DFT results

crystal  symmetry  case  theory  remark  result
Heusler NbCo2Al  -  Pb substitutional on Co (PbCo), sublattice concentration 1/16  r²SCAN  -  density of electronic states g(E) within roughly 0.4 eV on either side of the Fermi level 0.236 states/eV per atom; spin polarization ratio near the Fermi energy 61.01 %; net spin magnetisation per cell 16.99 Bohr magnetons; maximum local spin moment 1.317 Bohr magnetons
Nb6WPt  I4/mmm  neutral Nb vacancy (14-fold site), 32-atom cell  HSE06  -  density of electronic states g(E) within roughly 0.4 eV on either side of the Fermi level 0.690 states/eV per atom
Pt4InP  P4/mmm  neutral Pt-on-In antisite, 24-atom cell  TM  -  density of electronic states g(E) within roughly 0.4 eV on either side of the Fermi level 0.423 states/eV per atom
Sb8Te3  C2/m, no. 12  neutral Sb interstitial (Sb_i), 33-atom supercell  r2SCAN+D3(BJ)  -  density of electronic states g(E) within roughly 0.4 eV on either side of the Fermi level 0.282 states/eV per atom
CaMg2Pt  Pnma  In substituting for Mg, 1 in 16  HSE06  -  density of electronic states g(E) within roughly 0.4 eV on either side of the Fermi level 0.400 states/eV per atom
Ti3Mo3PtAl  R3, no. 146  Ga substitutional on Al (GaAl), sublattice concentration 1/4  HISS  -  density of electronic states g(E) within roughly 0.4 eV on either side of the Fermi level 0.581 states/eV per atom
YRh4CuGa2  P4/mmm  -  r²SCAN  -  density of electronic states g(E) within roughly 0.4 eV on either side of the Fermi level 0.479 states/eV per atom
Nb4VW3  Cmmm, no. 65  -  HSE06  -  density of electronic states g(E) within roughly 0.4 eV on either side of the Fermi level 0.808 states/eV per atom; frequency of the highest optical mode at Γ in the computed cell 273.1 cm-1; mixing energy relative to V5W3 and Nb5W3 in the Cmmm structure 34.22 meV atom⁻¹
MgAgF4  P21/c, no. 14  neutral H in an interstitial position (H_i), 24-atom supercell  HSE12  -  density of electronic states g(E) within roughly 0.4 eV on either side of the Fermi level 0.182 states/eV per atom
La2Ir4CuP3  P-4m2, no. 115  -  r2SCAN+D3(BJ)-ATM  -  density of electronic states g(E) within roughly 0.4 eV on either side of the Fermi level 0.379 states/eV per atom
CoPd2PtNi8B4  Cm, no. 8  -  GGA-PBEsol  -  density of electronic states g(E) within roughly 0.4 eV on either side of the Fermi level 0.834 states/eV per atom; spin polarization ratio near the Fermi energy -14.94 %; maximum local spin moment 1.150 Bohr magnetons; mixing energy relative to PdPtNi4B2 and CoPdNi4B2 in the Amm2 structure -1.518 meV atom⁻¹
V2Ru3Ir3  P-6m2, no. 187  neutral vanadium-on-Ru antisite defect, 24-atom supercell  r²SCAN  -  density of electronic states g(E) within roughly 0.4 eV on either side of the Fermi level 0.805 states/eV per atom
Heusler HfNi2Al  Fm-3m  -  r²SCAN  -  density of electronic states g(E) within roughly 0.4 eV on either side of the Fermi level 0.643 states/eV per atom
Mg4Rh2AuCu  R-3m, no. 166  neutral Mg monovacancy (VMg) (14-fold site), 32-atom supercell  r²SCAN  -  density of electronic states g(E) within roughly 0.4 eV on either side of the Fermi level 0.349 states/eV per atom
PdAl2  Fm-3m, no. 225  Ti substitutional on Al (TiAl), sublattice concentration 1/32  LDA  doubtful  density of electronic states g(E) within roughly 0.4 eV on either side of the Fermi level 0.396 states/eV per atom
As8Se3  R-3m, no. 166  -  MS-B86bl  -  density of electronic states g(E) within roughly 0.4 eV on either side of the Fermi level 0.105 states/eV per atom
La2FePdO6  R-3  -  GGA-PBEsol  not the ground state  density of electronic states g(E) within roughly 0.4 eV on either side of the Fermi level 0.381 states/eV per atom; spin polarization ratio near the Fermi energy -45.36 %; maximum local spin moment 2.737 Bohr magnetons
Mg7Sc  I4/mmm, no. 139  neutral Mg monovacancy (VMg) (next to 12 Mg), 72-atom supercell  r²SCAN  -  density of electronic states g(E) within roughly 0.4 eV on either side of the Fermi level 0.524 states/eV per atom
Hf2Ge  I4/mcm, no. 140  Al substitutional on Ge (AlGe), sublattice concentration 1/8  GGA-PBEsol  -  density of electronic states g(E) within roughly 0.4 eV on either side of the Fermi level 0.518 states/eV per atom
Sc3HfSn2C2  P3m1  neutral Sc vacancy (site 3 of 3), 32-atom cell  r2SCAN+SOC  -  density of electronic states g(E) within roughly 0.4 eV on either side of the Fermi level 0.351 states/eV per atom
Mn5NiS8  I-4m2, no. 119  -  GAM  -  density of electronic states g(E) within roughly 0.4 eV on either side of the Fermi level 0.500 states/eV per atom; spin polarization ratio near the Fermi energy 50.51 %; maximum local spin moment 3.773 Bohr magnetons
Zr2TiNi4Ge4  Immm, no. 71  -  vdW-DF3-opt1  -  density of electronic states g(E) within roughly 0.4 eV on either side of the Fermi level 0.498 states/eV per atom
CaNi4Ga8  C2/m, no. 12  neutral Ga monovacancy (VGa) (14-fold site), 26-atom supercell  HSE06  -  density of electronic states g(E) within roughly 0.4 eV on either side of the Fermi level 0.301 states/eV per atom
La2ScPt4Ga3  P-4m2, no. 115  neutral Pt monovacancy (VPt) (site 3 of 3), 30-atom supercell  r²SCAN  -  density of electronic states g(E) within roughly 0.4 eV on either side of the Fermi level 0.683 states/eV per atom
NbWMo2Te8  P-6m2  Sb substituting for Te (site 4 of 4), 1 in 32  r²SCAN  doubtful: the cells may differ in a second way, such as a distortion that only some of them made, so their differences needn't come from the stated change  density of electronic states g(E) within roughly 0.4 eV on either side of the Fermi level 0.379 states/eV per atom
paramelaconite (Cu4O3)  -  Zn substitutional on Cu (ZnCu) (4-fold site), sublattice concentration 1/16  r²SCAN  -  density of electronic states g(E) within roughly 0.4 eV on either side of the Fermi level 0.134 states/eV per atom; spin polarization ratio near the Fermi energy -9.46 %; net spin magnetisation per cell 6.937 Bohr magnetons; maximum local spin moment 0.628 Bohr magnetons
Mg3Ru3Ga2B  P-62m  neutral B-on-Ru antisite, 27-atom cell  GGA-PBEsol  -  density of electronic states g(E) within roughly 0.4 eV on either side of the Fermi level 0.367 states/eV per atom
Sc3Zr3MnAs2  P31m  neutral Mn-on-Sc antisite, 27-atom cell  GGA-PBEsol  -  density of electronic states g(E) within roughly 0.4 eV on either side of the Fermi level 1.045 states/eV per atom; spin polarization ratio near the Fermi energy -1.48 %; net spin magnetisation per cell 3.551 Bohr magnetons; maximum local spin moment 3.480 Bohr magnetons
TaCo2Ni  P4/mmm, no. 123  neutral Ni-on-Ta antisite defect (NiTa), 32-atom supercell  BEEF-vdW  -  density of electronic states g(E) within roughly 0.4 eV on either side of the Fermi level 0.803 states/eV per atom; spin polarization ratio near the Fermi energy -55.93 %; net spin magnetisation per cell 10.85 Bohr magnetons; maximum local spin moment 0.830 Bohr magnetons
D022 NbAl3  I4/mmm, no. 139  Hg substitutional on Al (HgAl) (site 2 of 2), sublattice concentration 1/27  GGA-PBEsol  -  density of electronic states g(E) within roughly 0.4 eV on either side of the Fermi level 0.225 states/eV per atom
W2Al3Ge  Amm2  -  r²SCAN  -  density of electronic states g(E) within roughly 0.4 eV on either side of the Fermi level 0.614 states/eV per atom
Ba2Au4In3Sb  C222, no. 21  Cd substitutional on In (CdIn) (5-fold site), sublattice concentration 1/9  rev-vdW-DF2  -  density of electronic states g(E) within roughly 0.4 eV on either side of the Fermi level 0.507 states/eV per atom